Compound & Symmetry & Method & Result \\
\hline
La$_2$PdPt & R$\bar{3}$m, no. 166 & r2SCAN meta-GGA & nearest neighbours (La–Pt) 2.99 Å; nearest neighbours (La–Pd) 3.03 Å \\
Mg$_2$CuAu$_3$ & Cmmm, no. 65 & r2SCAN meta-GGA & nearest neighbours (Cu–Au) 2.69 Å; nearest neighbours (Mg–Au) 2.76 Å \\